Simulation summary

1. adatom of O on free-standing monolayer WSe2 (2H) under 2% biaxial compression: HSE (remark: the same atoms are lower as another defect; such values missed their lab check) acceptor ionization energy (0/-1) 2.37 eV, (0/-1) level's depth below the conduction band minimum -0.22 eV, absolute (0/-1) transition level (vacuum level = 0) -3.03 eV